4H-SiC, Be atom occupying a Si lattice site, 4H polytype, charge 0, spin 1, on the hexagonal site of Si, about Cs symmetry, nucleus: Si with 4 C at 1.87 to 1.90 Å, 1.87 Å from the atom with the most spin, mean of 2 alike, the lower in isotropic coupling's size of 2 such
functional: PBEsol on HSE06 geometries
remark: the isotropic part lacks core polarization
isotropic HFCC of ²⁹Si: 5.12 MHz
b(²⁹Si) (A∥ = a + 2b): -0.79 MHz

amorphous In-Ga oxide (In:Ga = 2:1), In atom (bonded to 5 O; to 6 O without the defect; 3.99 Å from the defect) at an O vacancy (charge +2; the missing O was bonded to 2 In and 2 Ga; nearest metals In at 2.1 Å, Ga at 2.2 Å, In at 2.2 Å, Ga at 2.5 Å and Ga at 3.7 Å)
functional: r²SCAN
remark: such values missed their lab check, which had only other elements; a learned potential made the glass
C_Q (e²qQ/h) of ¹¹⁵In: 355 MHz
ηQ: 0.69

ordered GeSe₀.₇₅S₀.₂₅ (P1̄, triclinic), Ru in an interstitial position, alloy with an ordered atomic arrangement
functional: DD-RSH-CAM
remark: a lower state may be missing; less sure for a partly filled d or f shell; a charge may not be stable; this method missed its lab check
ε(2+/1+) − Ev: 0.61 eV
Ec − ε(2+/1+): 0.81 eV
ε(1+/0) − Ev: 0.66 eV
Ec − ε(1+/0): 0.75 eV
ε(0/1−) − Ev: 0.82 eV
Ec − ε(0/1−): 0.59 eV

wurtzite ZnO with S on 8.33% of the anion sites, stress-free, Zn48O44S4 cell
functional: r2SCAN+rVV10
effective coordination number around Zn: 3.8
average length of bonds to Zn: 1.982 Å
effective coordination number around O: 4.0
average length of bonds to O: 1.973 Å
effective coordination number around S: 4.0
average length of bonds to S: 2.277 Å

surface step Cu(CH₃CH(CH₂)CH₃)* → Cu* + CH₃CH(CH₂)CH₃* on the Al/Cu-terminated η2-CuAl(001) surface (axes b < c < a)
functional: harmonic transition-state theory on RPBE//rev-vdW-DF2
200 °C forward rate constant, log10(k/s⁻¹): 4.8
300 °C forward rate constant, log10(k/s⁻¹): 6.1
400 °C forward rate constant, log10(k/s⁻¹): 7.1
log10 of the backward rate constant in site⁻¹ s⁻¹ at 300 °C and unit coverages: 6.5

α-Al2O3 (R-3c), C on Al's site next to Zr on Al's site, charge +1, spin 1/2, about C3 symmetry, nucleus: Al with 6 O at 1.84 to 1.96 Å, 2.96 Å from the atom with the most spin, mean of 3 alike
functional: r2SCAN on HSE06 geometries
remark: this charge is never the stable one; the isotropic part lacks core polarization
isotropic hyperfine parameter a for ²⁷Al: 5.60 MHz
b(²⁷Al) = (A∥ − A_iso)/2: 0.93 MHz

BiSbTe₃ (P2/m, monoclinic), Ca atom occupying a Sb lattice site, alloy with an ordered atomic arrangement
functional: DD-RSH-CAM
remark: this method missed its lab check
highest stable charge q: 0.00 e
lowest stable charge state: -1 e

reaction 2 Ni(EtCp)2(g) + 54 Al(CH3)2Cl(g) → Ni2Al3(s) + 24 AlH(CH3)2(g) + 27 Al(CH3)Cl2(g) + 18 C2H2(g) + 25 CH3(g)
functional: RPBE//rev-vdW-DF2
remark: this method missed its lab check, putting depositions too far uphill
ΔEel for the reaction: 95.63 eV
free energy of reaction, ΔGr, at 200 °C and a partial pressure of 1 bar for each gas: 63.12 eV
free energy of reaction, ΔGr, at 300 °C and a partial pressure of 1 bar for each gas: 57.72 eV
free energy of reaction, ΔGr, at 400 °C and a partial pressure of 1 bar for each gas: 52.25 eV

CdTe (F4̄3m, cubic), Cu interstitial at the Cd-terminated core of the Frank partial dislocation of interstitial character, Burgers vector b = 1/3⟨111⟩, dislocation line ∥ ⟨110⟩, stacking fault plane (111), most stable core found, defect spacing along the line 18.5 Å
functional: r²SCAN
remark: this method missed its lab check in Si; includes the potential of a charged line, which depends on the cell
binding energy to the dislocation (positive = attractive) at a Fermi level 0.67 eV above the VBM: 0.72 eV
binding energy to the dislocation (positive = attractive) at a Fermi level 1.15 eV above the VBM: 0.72 eV

bilayer of GaSe-type Ga2SeTe (Te-Ga-Ga-Se from the bottom) on ZrSe2 in AbC AbbA stacking, bottom-up stacking notation, uppercase anions, strained into a commensurate 1×1 cell
functional: r2SCAN+rVV10
remark: not checked against measurements; rough, as the gap is nearly or fully closed
zone-center VBM energy with the top-side vacuum level set to zero: -5.464 eV
VBM weight on layer 1 from the bottom: 0.00 %
VBM weight on layer 2 from the bottom: 100 %
conduction band minimum at M relative to the top vacuum level: -5.333 eV
share of the CBM partial charge density in layer 1 from the bottom: 99 %
share of the CBM partial charge density in layer 2 from the bottom: 1 %

monoclinic HfO₂, Ni atom occupying a Hf lattice site, q = -2, S = 2/2, n_def = 1×10²⁰ cm⁻³, without phonon–carrier scattering, orientational average
functional: r2SCAN + T-matrix and Boltzmann transport
remark: this method missed its lab check on dopants that give free carriers; the defect's scattering is probably a little low; leaves out scattering by the defect's spin or reorientation; the host's anharmonic force constants fit less well than usual
phonon thermal conductivity at room temperature with defect-induced force-constant changes but no mass difference: 10.2 W/m-K

pristine p(2×2)-reconstructed Ge(100) with buckled dimers, Cl atom (bonded to B, and to Ge of the surface) of intact adsorbed BCl3, adsorbate coverage of 0.78 per nm²
functional: r2SCAN+rVV10
remark: partly dissociated, with a bond stretched by over 18%; at best metastable, as a reacted form is lower
Cl–B bond length: 2.13 Å
distance from adsorbate Cl to the bonded surface Ge atom: 2.43 Å
Δz above the uppermost heavy atom of the adsorbate-free surface: 1.5 Å

sphalerite-type AlN with Ga and Lu occupying 4.17% and 4.17% of the cation sublattice, respectively, zero external stress, random alloy modelled by one Al₄₄Ga₂Lu₂N₄₈ SQS
functional: r2SCAN+rVV10
effective coordination number around Al: 4.0
average length of bonds to Al: 1.895 Å
effective coordination number around Lu: 4.0
average length of bonds to Lu: 2.126 Å
effective coordination number around Ga: 4.0
average length of bonds to Ga: 1.950 Å

prereaction complex for the ligand exchange ZrH₂Cl₂(g) + AlH₃(g) → ZrH₃Cl(g) + AlH₂Cl(g), in the singlet electronic state
functional: ωB97X-D3(BJ)
H-Al MBO (additional reactant–reactant bond): 0.65
total Hirshfeld charge of the reactant 1 fragment: -0.13 e

the gas-phase dissociation Cu(MeCp)2⁻ → Cu(MeCp) + MeCp⁻
functional: ωB97M-V//ωB97X-D3(BJ)
remark: not checked against measurements
D(0 K): 2.42 eV

initially bare Cu(111), then modified (added H: 18.2 per nm²), recoil ejection of Cu from the surface, kick along the outward normal to the Cu atom, which has 9 Cu-Cu and 3 Cu-H bonds to the surface and lies 0.85 Å below the highest atom, 0.66 nm² cell at 0 K
functional: PBEsol on r2SCAN geometries
remark: the same calculation in r2SCAN missed its lab check on differences between elements' cohesive energies
vertical dissociation energy for removing a neutral copper atom at fixed geometry: 5.56 eV

ordered Hf₀.₅Zr₀.₅O₂ (Pc, monoclinic), F atom occupying an O lattice site complexed with an Y atom occupying a Zr lattice site, polar orthorhombic phase, Hf and Zr in alternate (001) planes, charge +1, spin 1/2, on the O site with 1 Hf and 2 Zr at a mean 2.11 Å, about C1 symmetry, nucleus: Hf with 7 O at 2.09 to 2.24 Å, 2.12 Å from the atom with the most spin
functional: DD-PBE0 on HSE06 geometries
remark: a lower, rearranged state exists
Voronoi atomic spin population ρ: -0.010 electrons

Cu₂O (Pn3̄m, cubic), Cu vacancy, total magnetization (μB): 1 for q = 0, 0 for q = -1, metastable minimum for q = 0
functional: DD-r2SCAN
remark: from an extrapolated curve; such values missed their lab check
reorganization energy in charge state 0, from the optimized geometry of charge state -1: 0.05 eV
dimensionless Huang–Rhys coupling constant S for the defect relaxing in charge state 0 from its charge -1 geometry: 2.5

gas-phase dissociative electron attachment e⁻ + BCl2(hfac) → BCl2⁻ + hfac, hfac: hexafluoroacetylacetonato
functional: B2GP-PLYP-D3(BJ)//ωB97X-D3(BJ)
remark: not checked against measurements
thermochemical reaction threshold ΔE(0 K): 4.36 eV

the reaction Ru(C2H5)Cp(CO)2* → Ru(cyclo[CCHCHCHCH])(C2H5)(CO)2* + H* on Ru(0001) precovered with 5.0 O per nm², 1.59 nm² cell
functional: harmonic transition-state theory on optB88-vdW//rev-vdW-DF2
remark: the same calculation in rev-vdW-DF2 missed its lab check on clean surfaces' barriers; may be too fast, as any rise to the separated fragments isn't counted
200 °C forward rate constant, log10(k/s⁻¹): 6.5
300 °C forward rate constant, log10(k/s⁻¹): 7.5
400 °C forward rate constant, log10(k/s⁻¹): 8.2

hydroxylated α-cristobalite SiO₂(101) surface (4.9 ≡Si–OH per nm²) with HCl added at 4.9 per nm², one impact of a neutral 25 eV Ar atom, θ = 0°, aim point 0.1 Å from the topmost Si atom, impact parameters 1.42 Å to Cl at 2.3 Å above the top and 0.07 Å to H at 0.8 Å above the top, T = 0 K, depth positive below the host's topmost atom and negative above
functional: r2SCAN molecular dynamics
remark: the total energy wasn't well conserved; one trajectory, not a mean
instantaneous slab kinetic energy (t = 33.9 fs): 7.10 eV
instantaneous slab kinetic energy (t = 41.4 fs): 8.22 eV
instantaneous slab kinetic energy (t = 87.5 fs): 8.84 eV
instantaneous slab kinetic energy (t = 161.7 fs): 10.71 eV
instantaneous slab kinetic energy (t = 304.7 fs): 5.36 eV
instantaneous slab kinetic energy (t = 443.7 fs): 5.17 eV

a-In–Ga–Zn–O with cation ratio In:Ga:Zn = 2:3:1, In atom (with a share of the trapped electrons; neighbours O at 2.14, 2.15, 2.19 and 2.23 Å; nearest metal In at 2.92 Å; 2.05 Å from the defect) at an O vacancy holding one H (charge -1; as H on metal; the missing O was bonded to 2 In and 2 Ga; nearest metals In at 1.6 Å, In at 2.1 Å, Ga at 2.2 Å, Ga at 2.3 Å and Zn at 3.4 Å)
functional: r²SCAN
remark: such values missed their lab check, which had only other elements; a learned potential made the glass; metals trap two of the electrons, and in HSE06 such forms are almost never as stable as charge +1; the sign means little, as η is near 1
C_Q (e²qQ/h) of ¹¹⁵In: 205 MHz
ηQ: 0.85

gaseous Co(CO)2(NMe3), name: dicarbonyl(trimethylamine)cobalt
functional: ωB97M-V//ωB97X-D3(BJ)
remark: not checked against measurements
adiabatic electron affinity (EA_a): 0.17 eV

wurtzite BeO, Pb atom occupying a Be lattice site
functional: HSE
emission bandwidth at room temperature for electron capture by a center of charge +1: 0.83 eV